Calculated properties

At the TASK level, interstitial H near the interface of SiO2 on Si0.75Ge0.25(001) strained to Si (0.9 Å into the amorphous SiO2 from interface 2, bonded to 1 O at charge +1, bonded to 1 Si at charge -1) (remark: one site in one model; its rebonding leaves an atom further out short of a bond; a lower state of another sort isn't counted; the same calculation in HSE06 missed its lab check) shows a 0/-1 trap level above the Si0.75Ge0.25 valence band edge of 0.47 eV.